First-principles data

r²SCAN gives HfZr$_{3}$Sb$_{2}$P$_{2}$ (#156) a DOS within ~0.4 eV of E$_{F}$ of 0.286 states/eV per atom.

HSE gives the (10$\bar{1}$0) BaAg$_{2}$Al surface (#194) (thickness t = 4.0 Å) an electron work function of 3.3 eV.

SevenNet-l3i5 (machine-learned potential) predicts that MgZn3SeSTe2 (C2) has a Hill-averaged shear modulus G$_{H}$ of 19.58 GPa, a Young's modulus (Voigt–Reuss–Hill average) of 51.91 GPa, a maximum phonon frequency at Γ (simulation cell) of 310.1 cm-1, a mixing enthalpy with respect to Pmm2 MgZn$_{3}$Se$_{2}$Te$_{2}$ and Pmm2 MgZn$_{3}$S$_{2}$Te$_{2}$ of 0.634 meV atom⁻¹, a VRH Poisson's ratio of 0.326 and a polycrystalline longitudinal sound velocity of 4.061 km s⁻¹.

WC gives ScTiMn$_{4}$ (#216) a DOS within ~0.4 eV of E$_{F}$ of 1.190 states/eV per atom, a DOS spin polarization near E$_{F}$ of 29.65 % and a largest local magnetic moment (spin contribution) of 0.600 μB.

r²SCAN gives a neutral scandium vacancy defect (3-fold site) in Sc$_{5}$Ir$_{3}$ (#193) (32-atom supercell) a DOS within ~0.4 eV of E$_{F}$ of 0.695 states/eV per atom.

r²SCAN gives the (110) surface of Nb2IrPd (P4/mmm) (7.9 Å film) an average nearest-neighbor distance of 2.687 Å, a film thickness t from the outermost nuclear positions of 6.004 Å and a separation of the closest pair of atoms of 2.618 Å.

DFT-LDA gives a neutral N vacancy (next to 1 Al) in InAlNSb (P3m1) (32-atom cell, from the pure elements) (remark: doubtful: it includes the strain energy of another functional's geometry) an energy of formation of 1.7 eV.

HSE predicts that SrLaAgS$_{2}$Te (#63) has a cell length a of 4.209 Å, a unit cell dimension b of 14.45 Å and a cell parameter along the c axis of 11.62 Å.

PBEsol+DMFT gives ScMnGe (#129) a highest long-lived on-site d-electron moment in the paramagnetic (PM) phase of 2.307 μB and a max. instantaneous d moment of 2.838 μB.

HISS gives a neutral silicon-on-germanium antisite (site 2 of 2) in Si$_{4}$CGe$_{3}$ (#25) (32-atom supercell) a calculated largest gap near E$_{F}$ of 0.238 eV and a calculated occupied-unoccupied gap of 0.238 eV.

HSE12s gives ilmenite-type ZnSiO$_{3}$ (#148) a calculated largest gap near E$_{F}$ of 6.394 eV and a calculated occupied-unoccupied gap of 6.394 eV.

HISS predicts that the (010) Pd$_{3}$Au$_{4}$Cu surface (#12) (thickness t = 10.0 Å) (remark: doubtful) has a DOS within ~0.2 eV of E$_{F}$ of 0.181 states/eV per atom.

MACE-MPA-0 (machine-learned potential) predicts that Sc$_{6}$BiO$_{12}$ (#148) has an enthalpy of formation of -3.1 eV atom⁻¹.

r²SCAN predicts that the (11$\bar{2}$0) InZnVF$_{6}$ surface (#149) (thickness t = 10.7 Å) has a γ$_{surf}$ of 0.3 J m⁻².

DFT-LDA predicts that a bromine-for-oxygen substitution in inverse perovskite Ca$_{3}$SnO (1 out of 8) has a calculated occupied-unoccupied gap of 0.000 eV.

GGA-PBEsol gives the (001) Hf$_{3}$TiIn surface (#63) (thickness t = 6.5 Å) an electron work function of 3.9 eV.

MACE-MPA-0 (machine-learned potential) gives an iron-for-tantalum substitution in cubic Laves phase TaCr$_{2}$ (1 out of 8) a substitutional energy of 1.3 eV.

r2SCAN+rVV10 predicts that a palladium-for-copper substitution in NbMo$_{4}$Pt$_{2}$Cu (#115) (1 out of 4) (remark: doubtful: it includes the strain energy of another functional's geometry) has a substitutional energy of -0.4 eV.

r²SCAN gives a neutral yttrium-on-tantalum antisite in Y$_{2}$Ta$_{2}$C$_{3}$ (#2) (supercell size: 35 atoms, reference: pure elements) an energy of formation of 1.1 eV.

HISS gives TiMo$_{3}$S$_{4}$Se$_{4}$ (#156) (remark: doubtful: the average over energy may be far from the value at the Fermi level itself, and can even change the other way) a DOS within ~0.4 eV of E$_{F}$ of 0.023 states/eV per atom.

DFT-LDA gives Sr2VInAl2S8 (P-42m) (remark: doubtful: it includes the strain energy of another functional's geometry) an enthalpy of formation of -1.3 eV atom⁻¹.

DD-r2SCANH predicts that a neutral oxygen vacancy defect in K$_{3}$ReC$_{4}$N$_{4}$O$_{2}$ (#2) (28-atom supercell) has a calculated largest gap near E$_{F}$ of 4.006 eV, a calculated occupied-unoccupied gap of 4.006 eV and a total spin magnetic moment of the cell of 2 μB.

DFT-LDA gives a neutral Ga interstitial in In4Ga2AlAs7 (Cm) (42-atom cell, from the pure elements) (remark: doubtful: it includes the strain energy of another functional's geometry) an energy of formation of 1.8 eV.

r²SCAN gives Co3NiCu3 (Imm2) a DOS within ~0.2 eV of E$_{F}$ of 0.616 states/eV per atom, a DOS spin polarization near E$_{F}$ of -57.73 %, a Hill-averaged shear modulus G$_{H}$ of 77.22 GPa, a Young's modulus (Voigt–Reuss–Hill average) of 203.9 GPa, a largest local magnetic moment (spin contribution) of 1.993 μB and a VRH Poisson's ratio of 0.320.

HSE gives the (110) GeSi$_{3}$ surface (#122) (15.5 Å thick hydrogen-passivated film) a calculated energy band gap of 1.4 eV.

r²SCAN gives Mg$_{12}$AuIn$_{3}$ (#123) a cell length a of 4.415 Å and a cell parameter along the c axis of 17.53 Å.

r²SCAN gives the (001) CoPt$_{2}$ surface (#63) (thickness t = 3.8 Å) a net spin moment of 1.1 μB per atom.

PET-OMat-S (machine-learned potential) predicts that Hf$_{2}$Zr$_{5}$TaON$_{7}$ (#1) (middle dopant–dopant configuration) has an energy change ΔE on forming the pair from isolated defects of 0.059 eV.

PET-OMat-S (machine-learned potential) predicts that ZrTi3Fe4H4 (Fmm2) has a bulk modulus of 155 GPa.

r2SCAN+rVV10 predicts that Ba$_{3}$FeO$_{4}$ (#167) has a calculated largest gap near E$_{F}$ of 2.140 eV and a calculated occupied-unoccupied gap of 2.140 eV.

r²SCAN gives the (001) UCuO$_{4}$ surface (#14) (thickness t = 11.4 Å) an electron work function of 4.9 eV.

r²SCAN gives La$_{2}$Ni$_{3}$Zn$_{5}$ (#115) a cell length a of 4.008 Å and a cell parameter along the c axis of 10.96 Å.